Relaxed structures from a DFT study of the C vacancy at the Si core of the basal 90° Shockley partial in SiC (P63mc)

They can include metastable forms and reference structures, such as a clean host or a free molecule. Learned potentials proposed many of the starting structures, and made any amorphous part.

The defect in the dipole's cell (C447Si448), relaxed in r2SCAN:
895
Lattice="19.5304 -20.1947 -1.4829 17.7455 20.1947 1.5496 0 0 12.3107" pbc="T T T"
C 7.01 -2.98 -0.083
Si 5.331 -2.254 -0.099
C 19.107 -17.966 -0.022
Si 20.904 -17.343 -0.025
C 15.703 -15.4 -0.005
C 20.986 -15.449 -0.004
Si 17.472 -14.788 0
Si 22.778 -14.826 0.001
C 17.504 -12.898 0.018
C 22.816 -12.921 0.026
Si 15.738 -12.274 0.018
Si 21.043 -12.285 0.024
Si 26.389 -12.315 0.05
C 10.428 -10.417 0.02
C 15.736 -10.394 0.034
C 21.052 -10.39 0.041
Si 13.962 -9.778 0.032
Si 19.272 -9.758 0.041
C 8.647 -7.953 0.003
C 13.94 -7.9 0.05
Si 10.419 -7.358 0.035
Si 6.933 -4.853 -0.032
C 33.703 -2.792 0.028
Si 31.92 -2.125 0.039
C 26.398 -10.397 0.056
Si 24.619 -9.748 0.052
C 19.249 -7.862 0.058
C 24.614 -7.83 0.065
C 29.969 -7.823 0.066
Si 15.695 -7.257 0.058
Si 21.021 -7.23 0.063
Si 26.398 -7.177 0.071
C 10.411 -5.508 0.061
C 15.643 -5.374 0.081
C 20.967 -5.338 0.081
C 26.38 -5.251 0.083
C 31.797 -5.298 0.059
Si 12.137 -4.819 0.082
Si 17.391 -4.726 0.084
Si 22.736 -4.693 0.087
Si 28.172 -4.563 0.078
C 12.083 -2.934 0.129
C 17.277 -2.834 0.104
C 22.621 -2.798 0.107
C 28.15 -2.543 0.078
Si 15.482 -2.218 0.118
Si 20.793 -2.186 0.104
Si 26.2 -2.07 0.104
C 15.257 -0.333 0.145
C 20.579 -0.302 0.12
Si 18.772 0.323 0.116
Si 24.014 0.37 0.134
Si 10.319 -2.408 0.156
C 25.774 -0.227 0.167
Si 13.429 0.279 0.194
C 9.897 -0.574 0.453
C 8.309 -0.559 1.103
Si 7.889 -2.392 1.443
C 2.929 -0.317 1.422
Si 4.758 0.293 1.372
C 4.939 2.184 1.435
Si 6.779 2.767 1.442
Si 18.254 -17.326 1.522
C 23.659 -15.471 1.536
C 18.334 -15.435 1.536
Si 14.833 -14.778 1.536
Si 20.115 -14.809 1.539
Si 7.766 -7.352 1.536
C 7.778 -5.496 1.521
C 4.434 -2.876 1.452
Si 2.71 -2.213 1.459
C 34.88 -0.285 1.517
Si 36.684 0.338 1.517
C 31.626 2.352 1.513
Si 33.387 2.917 1.529
Si 28.187 3.003 1.508
C 6.821 4.676 1.498
C 28.187 4.856 1.536
Si 29.951 5.45 1.542
C 15.797 12.313 1.542
C 21.098 12.283 1.537
Si 17.582 12.934 1.536
Si 22.87 12.886 1.536
Si 12.235 12.985 1.548
C 17.64 14.828 1.518
C 22.907 14.763 1.514
Si 14.084 15.5 1.527
Si 19.431 15.453 1.509
C 19.549 17.351 1.479
Si 17.804 17.999 1.486
C 14.855 -12.894 1.553
C 20.154 -12.91 1.559
C 25.489 -12.946 1.581
Si 13.091 -12.273 1.552
Si 18.386 -12.278 1.56
Si 23.713 -12.296 1.57
C 13.087 -10.406 1.567
C 18.389 -10.39 1.577
C 23.724 -10.391 1.585
Si 11.313 -9.808 1.562
Si 16.613 -9.763 1.576
Si 21.941 -9.755 1.584
Si 27.29 -9.75 1.599
C 11.301 -7.946 1.575
C 16.587 -7.874 1.594
C 21.926 -7.851 1.599
C 27.292 -7.823 1.606
Si 13.052 -7.298 1.59
Si 18.351 -7.242 1.6
Si 23.704 -7.211 1.606
Si 29.076 -7.175 1.604
C 13.018 -5.424 1.617
C 18.294 -5.354 1.619
C 23.662 -5.312 1.622
C 29.081 -5.242 1.608
Si 9.541 -4.918 1.601
Si 14.751 -4.752 1.625
Si 20.052 -4.714 1.623
Si 25.443 -4.649 1.63
Si 30.899 -4.636 1.598
C 19.934 -2.821 1.64
C 30.945 -2.705 1.593
Si 18.126 -2.201 1.644
Si 23.492 -2.159 1.65
Si 34.661 -2.178 1.551
Si 26.735 0.515 1.596
Si 31.425 0.504 1.565
C 10.511 2.085 1.649
C 15.941 2.202 1.643
C 21.256 2.229 1.626
C 26.461 2.364 1.573
Si 12.305 2.769 1.645
Si 17.704 2.838 1.629
Si 22.994 2.876 1.615
C 12.238 4.673 1.604
C 17.617 4.727 1.602
C 22.925 4.76 1.591
Si 8.628 5.287 1.564
Si 14.022 5.332 1.6
Si 19.381 5.365 1.594
Si 24.669 5.428 1.579
C 8.636 7.219 1.559
C 13.992 7.241 1.579
C 19.34 7.258 1.575
C 24.645 7.298 1.568
C 29.955 7.32 1.56
Si 12.204 7.866 1.573
Si 17.559 7.881 1.575
Si 22.871 7.893 1.569
Si 28.181 7.919 1.559
C 12.205 9.78 1.559
C 17.55 9.773 1.559
C 22.856 9.765 1.558
Si 10.428 10.44 1.552
Si 15.775 10.41 1.557
Si 21.089 10.397 1.554
Si 26.397 10.379 1.561
C 9.556 -3.088 1.666
C 14.651 -2.859 1.655
C 25.356 -2.745 1.656
Si 12.867 -2.26 1.678
Si 29.083 -2.054 1.714
C 17.923 -0.316 1.657
C 23.239 -0.28 1.685
Si 16.109 0.309 1.674
Si 21.431 0.338 1.662
C 12.578 -0.377 1.76
Si 10.706 0.185 1.892
Si 29.239 0.26 2.579
Si 7.491 0.206 2.751
C 5.618 -0.36 2.882
Si 6.933 -4.853 3.046
C 7.009 -2.98 2.995
Si 5.331 -2.254 2.979
C 32.292 -0.253 3.048
Si 2.073 0.322 2.971
C 7.686 2.105 2.971
C 2.243 2.214 2.991
C 29.015 2.262 2.979
Si 4.057 2.826 2.983
Si 5.931 5.332 3.038
Si 22.068 15.422 3.045
C 16.888 17.367 3.03
C 19.109 -17.967 3.058
Si 20.905 -17.344 3.054
C 15.692 -15.422 3.071
C 20.987 -15.45 3.075
Si 17.466 -14.798 3.076
Si 22.778 -14.826 3.08
C 17.5 -12.905 3.094
C 22.816 -12.921 3.104
Si 15.736 -12.275 3.095
Si 21.043 -12.285 3.103
Si 26.389 -12.316 3.128
C 10.429 -10.419 3.097
C 15.736 -10.396 3.111
C 21.052 -10.39 3.119
C 26.398 -10.399 3.134
Si 13.962 -9.779 3.109
Si 19.272 -9.758 3.12
Si 24.616 -9.753 3.13
C 8.647 -7.953 3.081
C 13.94 -7.9 3.127
C 19.249 -7.862 3.136
C 24.608 -7.84 3.143
C 29.971 -7.829 3.143
Si 10.419 -7.358 3.113
Si 15.695 -7.258 3.136
Si 21.021 -7.231 3.141
Si 26.389 -7.193 3.148
C 10.411 -5.508 3.138
C 31.807 -5.312 3.123
C 33.733 -2.808 3.096
Si 31.968 -2.137 3.1
Si 34.064 0.358 3.061
C 34.218 2.25 3.066
C 23.893 2.256 3.149
Si 9.546 2.692 3.14
Si 25.6 2.946 3.128
Si 30.761 2.931 3.052
C 9.529 4.626 3.12
C 14.937 4.711 3.144
C 20.279 4.737 3.136
C 25.559 4.814 3.108
C 30.806 4.809 3.079
Si 11.321 5.297 3.134
Si 16.711 5.354 3.137
Si 22.034 5.38 3.127
Si 27.31 5.454 3.079
C 11.311 7.22 3.114
C 16.671 7.253 3.117
C 21.997 7.266 3.11
C 27.298 7.318 3.094
Si 9.531 7.865 3.099
Si 14.885 7.874 3.115
Si 20.221 7.883 3.111
Si 25.523 7.908 3.102
C 9.536 9.787 3.09
C 14.881 9.774 3.098
C 20.207 9.767 3.096
C 25.512 9.77 3.1
Si 13.103 10.419 3.095
Si 18.438 10.405 3.094
Si 23.738 10.384 3.094
C 13.124 12.332 3.083
C 18.456 12.301 3.077
C 23.738 12.258 3.079
Si 14.916 12.95 3.078
Si 20.233 12.919 3.072
C 14.969 14.848 3.062
C 20.286 14.808 3.051
Si 16.773 15.469 3.054
C 15.643 -5.374 3.159
C 20.966 -5.339 3.158
C 26.368 -5.284 3.162
Si 12.137 -4.819 3.16
Si 17.391 -4.727 3.162
Si 22.736 -4.694 3.164
Si 28.164 -4.633 3.167
C 12.082 -2.934 3.207
C 17.276 -2.835 3.182
C 22.622 -2.801 3.183
C 28.129 -2.729 3.2
Si 10.319 -2.408 3.233
Si 15.481 -2.219 3.195
Si 20.796 -2.19 3.18
Si 26.26 -2.102 3.199
C 15.256 -0.333 3.222
C 20.587 -0.306 3.193
C 26.052 -0.209 3.235
Si 18.777 0.323 3.192
Si 24.138 0.376 3.195
C 13.247 2.171 3.196
C 18.611 2.215 3.17
Si 15.021 2.818 3.177
Si 20.363 2.851 3.16
Si 13.428 0.279 3.271
C 9.896 -0.574 3.531
C 8.308 -0.559 4.181
C 29.701 -0.252 4.402
C 4.434 -2.876 4.53
Si 7.888 -2.392 4.521
Si 2.71 -2.213 4.538
C 2.929 -0.318 4.501
Si 4.758 0.293 4.45
C 4.939 2.184 4.514
Si 6.779 2.767 4.52
C 18.006 19.894 4.539
Si 18.247 -17.33 4.598
C 23.659 -15.471 4.615
C 18.33 -15.439 4.613
Si 14.835 -14.775 4.612
Si 20.112 -14.811 4.616
C 14.858 -12.893 4.63
C 20.152 -12.912 4.637
Si 13.092 -12.273 4.628
Si 18.384 -12.281 4.637
Si 23.713 -12.296 4.649
C 13.088 -10.407 4.643
Si 11.313 -9.808 4.639
Si 7.766 -7.352 4.614
C 7.778 -5.496 4.599
Si 34.67 -2.183 4.629
Si 29.225 -2.091 4.641
C 34.895 -0.288 4.605
Si 36.691 0.336 4.602
Si 31.45 0.374 4.567
C 31.593 2.27 4.589
Si 33.365 2.884 4.604
Si 28.187 2.956 4.557
C 6.821 4.676 4.575
C 28.192 4.828 4.593
Si 8.628 5.286 4.642
Si 24.673 5.42 4.647
Si 29.949 5.443 4.618
C 8.637 7.218 4.637
C 24.646 7.292 4.64
C 29.954 7.315 4.637
Si 22.872 7.891 4.645
Si 28.182 7.917 4.634
C 12.206 9.778 4.636
C 17.55 9.772 4.636
C 22.857 9.764 4.635
Si 10.429 10.436 4.63
Si 15.775 10.41 4.634
Si 21.089 10.396 4.632
Si 26.398 10.378 4.638
C 15.797 12.313 4.618
C 21.098 12.283 4.614
Si 17.582 12.933 4.613
Si 22.87 12.886 4.613
Si 12.238 12.977 4.619
C 17.641 14.826 4.594
C 22.906 14.763 4.592
Si 14.095 15.49 4.6
Si 19.432 15.453 4.586
C 19.551 17.35 4.556
Si 17.807 17.998 4.563
C 25.489 -12.947 4.659
C 18.388 -10.392 4.654
C 23.724 -10.392 4.665
Si 16.613 -9.764 4.654
Si 21.942 -9.755 4.663
Si 27.29 -9.752 4.678
C 11.301 -7.946 4.652
C 16.587 -7.874 4.672
C 21.926 -7.851 4.678
C 27.294 -7.827 4.685
Si 13.052 -7.298 4.668
Si 18.35 -7.242 4.678
Si 23.704 -7.212 4.683
Si 29.081 -7.187 4.689
C 13.017 -5.424 4.694
C 18.293 -5.355 4.697
C 23.663 -5.312 4.699
C 29.098 -5.268 4.692
Si 9.54 -4.918 4.679
Si 14.751 -4.752 4.702
Si 20.052 -4.714 4.7
Si 25.443 -4.65 4.704
Si 30.929 -4.675 4.671
C 9.556 -3.088 4.744
C 14.65 -2.859 4.732
C 19.934 -2.822 4.716
C 31.014 -2.784 4.651
C 25.354 -2.743 4.727
Si 18.126 -2.202 4.72
Si 23.5 -2.161 4.72
C 17.923 -0.317 4.73
C 23.286 -0.278 4.73
Si 16.109 0.309 4.75
Si 21.452 0.339 4.717
C 10.511 2.085 4.727
C 15.941 2.202 4.72
C 21.264 2.228 4.697
C 26.442 2.373 4.68
Si 12.305 2.769 4.723
Si 17.704 2.837 4.704
Si 23.004 2.87 4.689
C 12.238 4.672 4.681
C 17.616 4.726 4.679
C 22.929 4.755 4.664
Si 14.022 5.332 4.678
Si 19.381 5.365 4.671
C 13.993 7.24 4.657
C 19.34 7.258 4.652
Si 12.205 7.864 4.651
Si 17.559 7.881 4.652
Si 12.867 -2.26 4.755
C 12.578 -0.377 4.838
Si 26.695 0.535 4.893
Si 10.705 0.185 4.969
Si 7.491 0.206 5.829
Si 28.866 0.534 5.862
C 5.618 -0.36 5.96
C 7.686 2.104 6.049
C 19.103 -17.968 6.136
Si 20.902 -17.345 6.131
C 15.691 -15.423 6.149
Si 6.933 -4.853 6.123
C 7.009 -2.98 6.073
Si 5.33 -2.254 6.057
C 32.257 -0.268 6.119
Si 2.073 0.322 6.052
Si 34.046 0.35 6.139
C 2.243 2.213 6.071
C 34.209 2.241 6.144
C 29.024 2.382 6.102
Si 4.057 2.826 6.062
Si 30.775 2.942 6.13
Si 5.931 5.332 6.116
Si 27.31 5.445 6.146
Si 20.232 12.919 6.15
C 14.972 14.842 6.14
C 20.286 14.808 6.129
Si 22.068 15.422 6.122
Si 16.775 15.467 6.132
C 16.894 17.364 6.109
C 20.985 -15.45 6.152
Si 17.464 -14.8 6.154
Si 22.777 -14.827 6.157
C 17.5 -12.906 6.172
C 22.815 -12.922 6.182
Si 15.737 -12.274 6.172
Si 21.042 -12.286 6.18
Si 26.389 -12.316 6.206
C 10.428 -10.418 6.172
C 15.736 -10.395 6.188
C 21.052 -10.39 6.197
C 26.398 -10.399 6.213
Si 13.962 -9.778 6.186
Si 19.272 -9.759 6.197
Si 24.618 -9.75 6.207
C 8.647 -7.953 6.158
C 13.94 -7.9 6.204
C 19.249 -7.862 6.214
C 24.613 -7.833 6.22
C 29.974 -7.835 6.227
Si 10.419 -7.358 6.19
Si 15.695 -7.258 6.213
Si 21.021 -7.23 6.219
Si 26.397 -7.182 6.224
C 10.411 -5.509 6.216
C 15.643 -5.374 6.236
C 20.967 -5.338 6.236
C 26.381 -5.26 6.236
C 31.813 -5.324 6.212
Si 12.137 -4.819 6.237
Si 17.391 -4.727 6.239
Si 22.736 -4.693 6.239
Si 28.18 -4.587 6.217
C 33.739 -2.813 6.176
C 28.175 -2.615 6.202
Si 31.972 -2.155 6.174
C 18.61 2.215 6.243
C 23.876 2.256 6.236
Si 9.546 2.692 6.218
Si 20.363 2.85 6.232
Si 25.58 2.962 6.214
C 9.529 4.626 6.198
C 14.937 4.71 6.222
C 20.279 4.736 6.21
C 25.551 4.824 6.188
C 30.817 4.815 6.153
Si 11.322 5.296 6.212
Si 16.711 5.354 6.214
Si 22.034 5.379 6.2
C 11.312 7.22 6.191
C 16.672 7.253 6.194
C 21.997 7.266 6.186
C 27.299 7.312 6.165
Si 9.531 7.864 6.177
Si 14.885 7.874 6.192
Si 20.221 7.883 6.187
Si 25.523 7.906 6.175
C 9.537 9.786 6.169
C 14.882 9.774 6.176
C 20.207 9.767 6.173
C 25.513 9.768 6.176
Si 13.104 10.418 6.173
Si 18.437 10.405 6.171
Si 23.738 10.383 6.171
C 13.123 12.331 6.161
C 18.455 12.301 6.155
C 23.738 12.257 6.156
Si 14.917 12.946 6.156
C 12.083 -2.934 6.285
C 17.276 -2.834 6.259
C 22.622 -2.798 6.254
Si 10.319 -2.408 6.311
Si 15.481 -2.218 6.272
Si 20.796 -2.188 6.252
Si 26.232 -2.081 6.272
C 15.256 -0.333 6.298
C 20.593 -0.303 6.253
Si 13.428 0.279 6.348
Si 18.779 0.323 6.26
Si 24.071 0.367 6.303
C 13.247 2.171 6.274
Si 15.021 2.818 6.254
C 25.868 -0.223 6.386
C 9.897 -0.574 6.609
C 8.309 -0.559 7.258
C 29.61 -0.195 7.496
Si 4.757 0.292 7.529
C 4.434 -2.876 7.609
Si 7.889 -2.392 7.598
Si 2.709 -2.213 7.617
C 2.928 -0.318 7.582
Si 31.403 0.387 7.626
C 4.939 2.183 7.592
Si 6.779 2.767 7.598
C 19.552 17.35 7.635
Si 17.808 17.997 7.643
C 18.008 19.893 7.623
Si 18.244 -17.331 7.675
C 23.658 -15.472 7.692
C 18.329 -15.439 7.691
Si 14.834 -14.774 7.689
Si 20.111 -14.811 7.694
C 14.858 -12.891 7.708
C 20.152 -12.912 7.714
C 25.488 -12.946 7.737
Si 13.092 -12.27 7.705
Si 18.384 -12.281 7.714
Si 23.713 -12.295 7.727
C 13.087 -10.404 7.721
C 18.388 -10.392 7.731
C 23.725 -10.39 7.742
Si 11.312 -9.808 7.716
Si 16.613 -9.763 7.731
Si 21.942 -9.754 7.74
C 11.3 -7.946 7.729
C 16.587 -7.873 7.749
Si 7.765 -7.352 7.691
Si 13.052 -7.298 7.745
C 7.778 -5.495 7.676
Si 30.921 -4.66 7.746
C 30.995 -2.759 7.724
Si 34.665 -2.183 7.71
Si 29.205 -2.051 7.699
C 34.876 -0.289 7.686
Si 36.68 0.335 7.681
C 31.588 2.275 7.669
Si 33.361 2.884 7.682
Si 28.173 3.01 7.658
C 6.821 4.676 7.654
C 22.922 4.761 7.741
C 28.183 4.861 7.683
Si 8.628 5.286 7.72
Si 19.382 5.365 7.747
Si 24.664 5.434 7.722
Si 29.951 5.449 7.693
C 8.637 7.218 7.715
C 13.993 7.24 7.734
C 19.341 7.258 7.73
C 24.643 7.302 7.716
C 29.955 7.319 7.714
Si 12.205 7.864 7.729
Si 17.559 7.88 7.73
Si 22.869 7.894 7.721
Si 28.181 7.918 7.708
C 12.208 9.777 7.714
C 17.55 9.772 7.714
C 22.855 9.766 7.712
Si 10.43 10.434 7.711
Si 15.775 10.409 7.712
Si 21.088 10.397 7.709
Si 26.397 10.378 7.715
C 15.797 12.312 7.698
C 21.097 12.284 7.692
Si 17.582 12.933 7.692
Si 22.87 12.886 7.691
Si 12.241 12.971 7.703
C 17.641 14.826 7.674
C 22.906 14.763 7.669
Si 14.098 15.484 7.68
Si 19.432 15.453 7.664
Si 27.291 -9.748 7.755
C 21.926 -7.85 7.755
C 27.294 -7.82 7.762
Si 18.351 -7.241 7.755
Si 23.705 -7.21 7.76
Si 29.078 -7.172 7.762
C 13.018 -5.424 7.772
C 18.294 -5.353 7.774
C 23.663 -5.311 7.775
C 29.09 -5.237 7.76
Si 9.541 -4.918 7.756
Si 14.751 -4.752 7.78
Si 20.052 -4.712 7.777
Si 25.443 -4.648 7.781
C 9.556 -3.088 7.821
C 14.651 -2.859 7.81
C 19.934 -2.819 7.791
C 25.349 -2.749 7.803
Si 12.867 -2.26 7.833
Si 18.126 -2.2 7.796
Si 23.484 -2.158 7.797
C 17.925 -0.315 7.804
C 23.21 -0.28 7.818
Si 16.11 0.31 7.825
Si 21.416 0.338 7.8
C 10.511 2.085 7.805
C 15.941 2.202 7.796
C 21.248 2.229 7.775
C 26.433 2.387 7.759
Si 12.306 2.769 7.801
Si 17.704 2.837 7.781
Si 22.985 2.877 7.765
C 12.239 4.672 7.759
C 17.617 4.726 7.756
Si 14.022 5.332 7.756
C 12.579 -0.377 7.915
Si 10.706 0.185 8.047
Si 26.616 0.542 7.986
Si 7.492 0.206 8.906
C 5.619 -0.36 9.038
Si 28.805 0.55 9.009
Si 5.331 -2.254 9.135
Si 2.068 0.322 9.13
C 7.686 2.104 9.127
C 2.24 2.213 9.148
Si 4.056 2.826 9.139
C 19.101 -17.967 9.212
Si 20.901 -17.345 9.208
C 20.985 -15.45 9.229
C 15.691 -15.419 9.227
Si 17.465 -14.798 9.232
Si 22.777 -14.827 9.234
Si 15.737 -12.272 9.249
C 8.646 -7.952 9.236
Si 6.933 -4.853 9.201
C 7.01 -2.98 9.15
C 32.207 -0.256 9.197
Si 34.016 0.354 9.215
C 34.204 2.243 9.222
C 29.007 2.397 9.189
Si 30.767 2.946 9.209
C 30.813 4.819 9.231
Si 5.931 5.332 9.194
Si 27.298 5.471 9.226
C 27.295 7.33 9.244
C 9.536 9.787 9.248
Si 18.437 10.405 9.25
Si 23.737 10.385 9.249
C 13.125 12.329 9.244
C 18.455 12.301 9.233
C 23.737 12.259 9.234
Si 14.917 12.947 9.236
Si 20.232 12.919 9.228
C 14.972 14.843 9.222
C 20.286 14.808 9.208
Si 22.067 15.422 9.2
Si 16.775 15.468 9.211
C 16.891 17.365 9.189
C 17.5 -12.904 9.25
C 22.815 -12.921 9.26
Si 21.042 -12.285 9.257
Si 26.389 -12.315 9.283
C 10.427 -10.416 9.252
C 15.736 -10.393 9.266
C 21.052 -10.39 9.274
C 26.398 -10.396 9.29
Si 13.962 -9.778 9.264
Si 19.272 -9.758 9.274
Si 24.618 -9.748 9.285
C 13.94 -7.899 9.282
C 19.249 -7.862 9.291
C 24.614 -7.83 9.298
C 29.969 -7.821 9.303
Si 10.419 -7.358 9.268
Si 15.695 -7.257 9.291
Si 21.021 -7.23 9.296
Si 26.397 -7.177 9.302
C 10.411 -5.508 9.293
C 15.643 -5.374 9.314
C 20.966 -5.338 9.313
C 26.38 -5.256 9.314
C 31.806 -5.311 9.289
Si 12.137 -4.819 9.315
Si 17.391 -4.726 9.317
Si 22.735 -4.693 9.318
Si 28.173 -4.568 9.295
C 17.278 -2.833 9.336
C 22.617 -2.799 9.334
C 33.724 -2.805 9.255
C 28.161 -2.59 9.281
Si 20.79 -2.185 9.332
Si 26.21 -2.076 9.346
Si 31.953 -2.144 9.254
C 20.57 -0.302 9.339
Si 18.768 0.324 9.342
C 18.605 2.216 9.323
C 23.856 2.263 9.308
Si 9.546 2.692 9.296
Si 15.022 2.818 9.332
Si 20.357 2.852 9.313
Si 25.554 2.987 9.282
C 9.529 4.626 9.276
C 14.938 4.71 9.3
C 20.277 4.738 9.29
C 25.541 4.843 9.261
Si 11.322 5.297 9.289
Si 16.712 5.354 9.292
Si 22.032 5.382 9.28
C 11.311 7.221 9.27
C 16.673 7.253 9.272
C 21.997 7.268 9.264
Si 9.531 7.865 9.256
Si 14.886 7.874 9.27
Si 20.221 7.884 9.266
Si 25.519 7.913 9.255
C 14.882 9.774 9.255
C 20.206 9.768 9.251
C 25.51 9.773 9.254
Si 13.104 10.417 9.253
C 12.083 -2.934 9.362
Si 10.319 -2.408 9.389
Si 15.482 -2.218 9.35
C 15.259 -0.333 9.376
C 25.782 -0.226 9.441
Si 13.43 0.279 9.426
Si 24.009 0.37 9.371
C 13.248 2.171 9.351
C 9.897 -0.574 9.686
C 8.309 -0.559 10.336
C 29.592 -0.183 10.641
Si 4.758 0.292 10.605
C 4.434 -2.875 10.686
Si 7.889 -2.392 10.676
Si 2.71 -2.213 10.693
C 2.93 -0.318 10.656
Si 31.377 0.402 10.728
C 4.939 2.183 10.669
C 31.587 2.284 10.746
Si 6.779 2.767 10.675
Si 28.152 3.043 10.724
C 6.821 4.676 10.731
C 22.906 14.763 10.747
Si 19.431 15.454 10.743
C 19.548 17.351 10.714
Si 17.802 17.998 10.723
C 17.997 19.894 10.703
Si 18.248 -17.328 10.753
C 23.658 -15.471 10.769
C 18.331 -15.436 10.769
Si 14.837 -14.766 10.768
Si 20.113 -14.81 10.771
C 14.859 -12.887 10.785
C 20.152 -12.911 10.792
C 25.488 -12.946 10.814
Si 13.092 -12.27 10.784
Si 18.385 -12.278 10.792
Si 23.713 -12.295 10.804
C 13.087 -10.404 10.8
C 18.389 -10.39 10.809
C 23.725 -10.389 10.819
Si 11.312 -9.807 10.795
Si 16.613 -9.763 10.809
Si 21.941 -9.754 10.817
Si 27.29 -9.746 10.833
C 11.301 -7.945 10.807
C 16.587 -7.873 10.827
C 21.926 -7.85 10.833
C 27.293 -7.816 10.84
Si 7.765 -7.351 10.769
Si 13.052 -7.298 10.823
Si 18.351 -7.241 10.833
Si 23.704 -7.21 10.838
Si 29.074 -7.163 10.841
C 7.778 -5.495 10.754
C 13.018 -5.424 10.85
C 29.083 -5.219 10.841
Si 9.541 -4.918 10.834
Si 30.914 -4.647 10.826
C 30.98 -2.745 10.809
Si 34.648 -2.178 10.791
Si 29.19 -2.034 10.804
C 34.846 -0.283 10.767
Si 36.667 0.337 10.76
C 26.402 2.427 10.817
Si 22.983 2.88 10.847
Si 33.362 2.888 10.76
C 12.239 4.673 10.837
C 17.617 4.727 10.835
C 22.922 4.763 10.822
C 28.175 4.885 10.758
Si 8.628 5.287 10.797
Si 14.022 5.332 10.834
Si 19.382 5.365 10.827
Si 24.665 5.433 10.808
Si 29.948 5.458 10.77
C 8.636 7.219 10.793
C 13.992 7.241 10.812
C 19.341 7.258 10.808
C 24.644 7.302 10.799
C 29.955 7.325 10.79
Si 12.204 7.866 10.807
Si 17.559 7.881 10.808
Si 22.87 7.894 10.801
Si 28.179 7.92 10.789
C 12.205 9.781 10.793
C 17.549 9.773 10.792
C 22.856 9.766 10.79
Si 10.428 10.44 10.787
Si 15.775 10.41 10.791
Si 21.088 10.397 10.787
Si 26.396 10.379 10.793
C 15.797 12.314 10.778
C 21.098 12.284 10.77
Si 17.581 12.934 10.77
Si 22.87 12.887 10.769
Si 12.238 12.979 10.78
C 17.639 14.828 10.754
Si 14.092 15.491 10.758
C 18.294 -5.353 10.852
C 23.661 -5.311 10.854
Si 14.751 -4.751 10.858
Si 20.053 -4.712 10.856
Si 25.44 -4.647 10.858
C 9.556 -3.088 10.899
C 14.652 -2.858 10.888
C 19.935 -2.819 10.873
C 25.339 -2.752 10.878
Si 12.867 -2.26 10.911
Si 18.126 -2.2 10.877
Si 23.476 -2.155 10.876
C 17.923 -0.314 10.888
C 23.187 -0.279 10.902
Si 16.109 0.31 10.906
Si 21.403 0.339 10.883
C 10.512 2.085 10.882
C 15.94 2.203 10.876
C 21.245 2.231 10.856
Si 12.306 2.769 10.879
Si 17.703 2.838 10.861
C 12.579 -0.377 10.993
Si 26.525 0.57 10.972
Si 10.706 0.185 11.124
Si 7.492 0.206 11.984
Si 28.61 0.659 11.993
C 5.619 -0.36 12.115
Si 2.071 0.322 12.203
C 7.686 2.105 12.204
C 2.241 2.214 12.224
C 29.015 2.438 12.24
Si 4.056 2.826 12.216
C 32.154 -0.234 12.31
Si 34.002 0.364 12.308
C 34.206 2.25 12.301
Si 30.776 2.965 12.278
C 30.815 4.831 12.307
Si 5.931 5.332 12.271
Si 27.304 5.463 12.317
C 11.311 7.221 12.347
C 16.672 7.253 12.35
C 21.997 7.267 12.344
C 27.297 7.324 12.329
Si 9.531 7.866 12.333
Si 14.885 7.875 12.348
Si 20.221 7.884 12.344
Si 25.521 7.91 12.337
C 9.536 9.789 12.325
C 14.88 9.775 12.332
C 20.207 9.768 12.329
C 25.511 9.771 12.333
Si 13.103 10.421 12.33
Si 18.437 10.405 12.327
Si 23.737 10.385 12.327
C 13.122 12.336 12.321
C 18.456 12.301 12.311
C 23.738 12.258 12.312
Si 20.232 12.919 12.306
Si 14.915 12.951 12.314
C 20.286 14.808 12.285
C 14.966 14.85 12.302
Si 22.068 15.422 12.278
Si 16.77 15.471 12.29
C 16.88 17.37 12.268
C 13.247 2.171 12.43
C 18.608 2.216 12.404
C 23.863 2.262 12.388
Si 9.546 2.692 12.373
Si 15.021 2.819 12.411
Si 20.359 2.851 12.394
Si 25.566 2.977 12.367
C 9.529 4.626 12.353
C 14.937 4.711 12.378
C 20.278 4.738 12.37
C 25.547 4.835 12.35
Si 11.321 5.297 12.367
Si 16.711 5.354 12.37
Si 22.033 5.382 12.361
C 18.003 19.894 13.771
